Simulation summary

## Mo3Si (Pm-3n), B trapped at a vacancy of Si, B next to 12 Mo
r2SCAN+rVV10 on rescaled r2SCAN geometries results
remark: not checked against measurements
ZPE-uncorrected E_bind(B_i–vacancy) with attraction taken as positive: 5.42 eV
B–vacancy binding energy (relative to interstitial B, positive for attraction, with r2SCAN ZPE correction): 5.49 eV